Q: What does DFT (PBEsol) give for a single Zn adatom at a close-packed step of Al(100)?
A: The ΔE(terrace → step foot) is -0.163 eV.

Task: estimate the RPBE result for a lone Cr adatom at a square-microfaceted A step on Ni(111).
Answer: ΔE(terrace → step foot) -0.708 eV

Q: What does DFT (PBEsol) give for a lone Ru adatom at a square-microfaceted A step on Os(0001)?
A: The ΔE(terrace → step foot) is -1.475 eV.

Q: What does DFT (PBEsol) give for a single Hf adatom at a B step (with a triangular microfacet) of Pd(111) (remark: the adatom is metastable, as it's lower once it enters or rearranges the surface; the program warned about an electronic state)?
A: The ΔE(terrace → step foot) is -1.335 eV.

Q: What does DFT (PBEsol) give for a single Ti adatom at a close-packed step of Rh(100)?
A: The ΔE(terrace → step foot) is -0.403 eV.

Q: What does r2SCAN+rVV10 give for a single Sb adatom at a close-packed step of Au(100)?
A: The ΔE(terrace → step foot) is 0.095 eV.

Task: estimate the r2SCAN+rVV10 result for a single Ag adatom at a close-packed step of Ir(100).
Answer: ΔE(terrace → step foot) -0.215 eV

Task: estimate the RPBE result for a single Rh adatom at a close-packed step of Pt(100) (remark: functionals disagree on its spin).
Answer: ΔE(terrace → step foot) -0.116 eV